DFT results

- bare Cu(111), surface Cu atom (bonded to 9 Cu, and to Zn of the adsorbate; level with the adsorbate-free surface's top heavy atom; one of 3 alike) beside intact adsorbed ZnCl2, coverage 1.14 per nm²: RPBE ΔSCF on r2SCAN+rVV10 geometries (remark: its lab check passed, but had no case like this; at best metastable, as a reacted form is lower) Cu 2p3/2 BE (vs. EF, one-point calibration to experiment) 932.72 eV, Cu 2p3/2 core-level shift with respect to the substrate line -0.09 eV